compound & symmetry & theory & density of electronic states g(E) within roughly 0.4 eV on either side of the Fermi level [states/eV per atom] & excess enthalpy over a mechanical mixture of Pmm2 Ga$_{3}$AlPAs$_{3}$ and Pmm2 Ga$_{3}$AlPBi$_{3}$ [meV/atom] \\
\hline
Ga3AlPBiAs2 & Pm & BEEF-vdW & 0.045 & 37.87 \\